AcPaO4 (R-3m, no. 166) / r²SCAN / shear modulus 70 GPa / Young's modulus 186 GPa
Fe4Co3IrAl5Si3 (R3m) / GGA-PBEsol / shear modulus 142 GPa / Young's modulus 352 GPa